First-principles data

crystal  case  method  remark  result
cyclo-C(CH$_{2}$CH$_{3}$)CH$_{2}$CHCHCHCH_ads at the Mo(321) surface  -  rev-vdW-DF2  this method missed its lab check  E$_{f}$ (vs. CH$_{4}$(g), H$_{2}$(g)) 4.88 eV
F at an interstitial site in amorphous In-Ga-Zn oxide (In:Ga:Zn = 1:1:4 at. ratio)  fluoride when the charge is -1, F bridging Zn, Zn and In at 2.02, 2.07 and 2.23 Å respectively, Fermi level at the CB minimum, μ_F taken from ½F$_{2}$  HSE06 hybrid DFT  a learned potential made the glass; not checked against measurements; one site in one model  formation energy at charge -1 -3.16 eV
near-interfacial V_Si center in a Si$_{3}$N$_{4}$-on-Si(001) stack  on the Si side, 2.5 Å from interface 2, site with 4 Si nearest neighbors, Fermi level at the Si valence band maximum, Si reservoir  HISS  one site in one model; includes a wider rearrangement of the stack; not converged with the cell's size; not checked against measurements  formation energy of the defect with charge q = -1 2.94 eV
CH$_{3}$CH$_{2}$CH(ads) on TiSi(210) (Si-term., b < c < a)  -  optB88-vdW//rev-vdW-DF2  the same calculation in rev-vdW-DF2 missed its lab check  E$_{f}$ (vs. CH$_{4}$(g), H$_{2}$(g)) 1.57 eV
O vacancy close to the Ge(001)/GeO$_{2}$ interface  depth 2.5 Å in a-GeO$_{2}$ from interface 2, site with 2 Ge bonds, Fermi level at the Ge valence-band maximum, referenced to O$_{2}$ molecules  r2SCAN meta-GGA  one site in one model; not checked against measurements  formation energy of the defect with charge q = +2 5.61 eV; formation energy of the defect with charge q = 0 3.57 eV; formation energy of the defect with charge q = -1 4.42 eV
SiH$_{2}$I adsorbate on Si-terminated RhSi(011) with the MnP structure (lattice axes b < a < c)  -  rev-vdW-DF2  this method missed its lab check  formation energy w.r.t. SiH$_{4}$(g) + HI(g) + H$_{2}$(g) -2.32 eV
interstitial hydrogen in low-density amorphous InGaZnO$_{4}$ (5.53 g/cm³)  mean over sites, E$_{F}$ = E$_{c}$, versus ½H$_{2}$  HISS  a learned potential made the glass; not checked against measurements; some of its traps are shallow in r2SCAN, and may ionise in a larger cell  formation energy at charge -1 0.12 eV
N_O in amorphous In-Ga-Zn-O (In:Ga:Zn = 1:1:2)  on a threefold O site with Ga (1.79, 1.85 Å) and Zn (1.94 Å) neighbors in the defect-free host, Fermi energy at the conduction band edge, with respect to ½N$_{2}$ and ½O$_{2}$  HISS  a learned potential made the glass; not checked against measurements, and a related check on crystals missed; a single hole may be bound too weakly; one site in one model  formation energy at charge 0 4.67 eV
SiH2N(CH3)2 adsorbed on Ni/Si-terminated NiSi(010) (axes b < a < c)  -  rev-vdW-DF2  this method missed its lab check  formation energy (gas-phase reference states: CH$_{4}$, NH$_{3}$, SiH$_{4}$, H$_{2}$) -0.36 eV
Al bearing 2 CH$_{3}$CH(CH$_{2}$)CH$_{3}$ ligands, adsorbed on the mixed Al–Rh-terminated (110) facet of RhAl  -  rev-vdW-DF2  this method missed its lab check  formation energy (reference species: Al(s), CH$_{4}$(g), H$_{2}$(g)) 3.13 eV
SiHCl adsorbed on Co/Si-terminated CoSi(100)  -  optB88-vdW//rev-vdW-DF2  the same calculation in rev-vdW-DF2 missed its lab check  formation energy w.r.t. SiH$_{4}$(g) + HCl(g) + H$_{2}$(g) -1.67 eV
Cu(111) with adsorbed CF$_{2}$C(O)CHC(CF$_{2}$)O  -  r2SCAN+rVV10//rev-vdW-DF2  the same calculation in rev-vdW-DF2 missed its lab check  formation energy (gas-phase reference states: H$_{2}$O, CH$_{4}$, HF, H$_{2}$) 10.45 eV
H at an interstitial site in amorphous In-Ga-Zn oxide (In:Ga:Zn = 1:4:1 at. ratio)  mean over sites, E$_{F}$ = E$_{c}$, versus ½H$_{2}$  HSE06 hybrid DFT  a learned potential made the glass; not checked against measurements; some of its traps are shallow in r2SCAN, and may ionise in a larger cell  formation energy at charge -1 0.39 eV
COOH adsorbed on Rh(111) already carrying 6.0 CO adsorbates per square nanometre  simulation cell of 1.01 nm² in the surface plane  r2SCAN+rVV10//rev-vdW-DF2  the same calculation in rev-vdW-DF2 missed its lab check on clean surfaces; the slab's lower magnetic state isn't used  formation energy w.r.t. H$_{2}$O(g) + CH$_{4}$(g) + H$_{2}$(g) 1.12 eV; change in adsorbate binding energy from the clean surface (positive = weakened, negative = strengthened) -0.08 eV
O$_{2}$_i molecule in a-In-Ga-Zn-O at an In:Ga:Zn atomic ratio of 1:2:1  at a site next to a void, relaxing in charge state 0 to triplet O$_{2}$ with one O not bonded to any metal and the other bonded to Zn at 2.32 Å, Fermi level at the CBM, relative to O$_{2}$ gas  HSE06 (relaxed in HSE06)  a learned potential made the glass; not checked against measurements, and a related check on crystals missed; without dispersion; one site in one model  formation energy at charge 0 1.62 eV; formation energy at charge -1 0.60 eV; formation energy at charge -2 0.01 eV
Ru(0001) with adsorbed CH$_{3}$C(CH$_{2}$)C(CH$_{2}$)(CH$_{3}$)O  -  rev-vdW-DF2  this method missed its lab check  formation energy w.r.t. CH$_{4}$(g) + H$_{2}$O(g) + H$_{2}$(g) 3.96 eV
Ir(111) with adsorbed CH$_{3}$CHCHC  -  optB88-vdW//rev-vdW-DF2  the same calculation in rev-vdW-DF2 missed its lab check  E$_{f}$ (vs. CH$_{4}$(g), H$_{2}$(g)) 2.87 eV
N on O's site in amorphous Ga-Zn oxide (Ga:Zn = 1:5)  at an O site originally bonded to Ga at 1.80 Å, Ga at 1.82 Å, Zn at 1.96 Å, Fermi level at the conduction band minimum, against ½N2 and ½O2  HSE06 hybrid DFT  a learned potential made the glass; not checked against measurements, and a related check on crystals missed; one site in one model; includes a lasting rearrangement of the glass  formation energy at charge +1 6.29 eV
CH3CH(O)CH2N(CH2)CH2 adsorbed on Ni-terminated δ-Ni2Si(100) (axes b < a < c)  -  optB88-vdW//rev-vdW-DF2  the same calculation in rev-vdW-DF2 missed its lab check  formation energy (gas-phase reference states: CH$_{4}$, NH$_{3}$, H$_{2}$O, H$_{2}$) 3.60 eV
adsorbed CHNH$_{2}$ on Si-terminated NbSi$_{2}$(10-12)  -  rev-vdW-DF2  this method missed its lab check; the surface itself rearranges  formation energy w.r.t. CH$_{4}$(g) + NH$_{3}$(g) + H$_{2}$(g) 0.79 eV
O vacancy near the SiO$_{2}$/Si$_{3}$N$_{4}$ interface  a-SiO$_{2}$ side, 0.4 Å from interface 1, site with 2 Si nearest neighbors, Fermi level at the valence band maximum of a-Si$_{3}$N$_{4}$, O$_{2}$ molecule reference  HSE06 hybrid DFT  one site in one model; not checked against measurements  formation energy of the defect with charge q = +1 5.69 eV; formation energy of the defect with charge q = 0 5.23 eV
substitutional F on the O site in amorphous In-Ga-O (In:Ga = 1:1)  mean over sites, Fermi level at the conduction band minimum, against ½F$_{2}$ and ½O$_{2}$  DD-PBE0  a learned potential made the glass; not checked against measurements; some sites trap no further electrons; some of its traps are shallow in r2SCAN, and may ionise in a larger cell  formation energy at charge -1 0.49 eV
vacant O site near the interface of the HfO$_{2}$/SiO$_{2}$ stack on the (001) face of Si  0.5 Å into the amorphous SiO2 from interface 2, the first interface of SiO2 with HfO2, at a site bonded to 2 Hf + 1 Si, Fermi level at the VBM of Si, against O2 molecules  r2SCAN meta-GGA  one site in one model; a nearby site is lower; a lower state of another sort isn't counted; not checked against measurements  formation energy of the defect with charge q = +1 5.75 eV
fluorine-on-oxygen substitutional defect in In$_{2}$O$_{3}$ (amorphous)  E$_{F}$ = E$_{C}$, relative to ½F$_{2}$ and ½O$_{2}$, O site with In neighbors at 2.12, 2.12, 2.18 and 2.25 Å in the pristine host  r2SCAN meta-GGA  a learned potential made the glass; not checked against measurements; one site in one model; the ion has left its site, so it's more like an interstitial near a neutral vacancy; in a larger cell the conduction band may take its electrons  formation energy at charge -1 1.68 eV
interstitial F in amorphous In-Ga oxide (In:Ga = 2:1)  at a site where it rests at charge -1 as a fluoride ion, with F bonded to Ga at 1.98 Å, In at 2.25 Å, Fermi level at the conduction band minimum, against ½F2  HISS  a learned potential made the glass; not checked against measurements; one site in one model; includes a lasting rearrangement of the glass  formation energy at charge -1 -2.66 eV
surface-bound AlH(MeNC(Me)NMe) on Co(0001)  Me-amd: N,N'-dimethylacetamidinate  r2SCAN+rVV10//rev-vdW-DF2  the same calculation in rev-vdW-DF2 missed its lab check  formation energy ΔE$_{f}$ with respect to solid aluminum and gaseous CH$_{4}$, NH$_{3}$ and H$_{2}$ 2.06 eV
CH3CHC adsorbed on Si-terminated ZrSi2(021) (axes c < a < b)  -  rev-vdW-DF2  this method missed its lab check  E$_{f}$ (vs. CH$_{4}$(g), H$_{2}$(g)) 2.61 eV
interstitial F in amorphous Ga-Zn oxide (Ga:Zn = 1:1)  at a site where it rests at charge -1 as a fluoride ion, with F bonded to Zn at 1.97 Å, Ga at 2.05 Å, Zn at 2.43 Å, Fermi level at the conduction band minimum, against ½F2  HSE06 hybrid DFT  a learned potential made the glass; not checked against measurements; one site in one model  formation energy at charge -1 -3.55 eV
AlClF adsorbate on γ-phase TiAl(110) with Al termination  -  rev-vdW-DF2  this method missed its lab check  formation energy ΔE$_{f}$ with respect to solid aluminum and gaseous HCl, HF and H$_{2}$ -3.77 eV
W(110) with adsorbed SiH(CH$_{3}$)$_{2}$  -  r2SCAN+rVV10//rev-vdW-DF2  the same calculation in rev-vdW-DF2 missed its lab check  formation energy w.r.t. CH$_{4}$(g) + SiH$_{4}$(g) + H$_{2}$(g) -1.63 eV
Sc(N(CH$_{3}$)$_{2}$)/Al$_{3}$Sc(111) (Al/Sc termination)  -  r2SCAN+rVV10//rev-vdW-DF2  the same calculation in rev-vdW-DF2 missed its lab check  formation energy ΔE$_{f}$ with respect to solid scandium and gaseous CH$_{4}$, NH$_{3}$ and H$_{2}$ 0.70 eV
Ni(111) with adsorbed CCHCO  -  optB88-vdW//rev-vdW-DF2  the same calculation in rev-vdW-DF2 missed its lab check  formation energy w.r.t. CH$_{4}$(g) + H$_{2}$O(g) + H$_{2}$(g) 4.24 eV